{"compound": "Ge3Bi10Se2Te21", "space_group": "Cm", "system": "middle pair", "method": "r2SCAN+rVV10", "interaction energy of the pair (negative for attraction) [eV]": -0.356}
{"compound": "cubic Cs2NbI6", "space_group": "Fm-3m, cubic", "method": "vdW-DF3-opt1", "formation energy [eV per atom]": -1.34}
{"compound": "rhombohedral Sc8P3Te3S", "space_group": "R-3m, rhombohedral", "system": "S_i×, supercell of 30 atoms", "method": "HSE", "density of states within about 0.4 eV of the Fermi level [states/eV per atom]": 0.363}
{"compound": "Cd4HgS4Te", "space_group": "Imm2", "system": "(010) surface, 8.5 Å film", "method": "GGA-PBEsol", "ionization energy [eV]": 5.30}
{"compound": "Mn4Ir7Ge6", "space_group": "Im-3m", "system": "Fe substituting for Mn, 1 in 8", "method": "r2SCAN+rVV10", "remark": "not the ground state; doubtful: it includes the strain energy of another functional's geometry", "substitution energy [eV]": 1.37}
{"compound": "PtNi5", "space_group": "P-3m1", "system": "(10-10) surface, 8.9 Å film", "method": "HSE", "magnetic moment [μB per atom]": 0.80}
{"compound": "orthorhombic WMo2VTe8", "space_group": "Pmm2, orthorhombic", "system": "neutral vanadium on the Te site (site 2 of 4), supercell of 24 atoms", "method": "TASK", "remark": "doubtful", "density of states within about 0.4 eV of the Fermi level [states/eV per atom]": 0.282, "spin polarisation near the Fermi level [%]": -7.42, "net spin moment of the cell [μB]": 2.537, "largest spin moment on one atom [μB]": 2.270}
{"compound": "trigonal BiSb11Te12", "space_group": "P-3m1, trigonal", "system": "middle dopant–dopant configuration", "method": "HSE06+D3(BJ)", "remark": "doubtful: it includes the strain energy of another functional's geometry", "interaction energy of the pair (negative for attraction) [eV]": -0.008}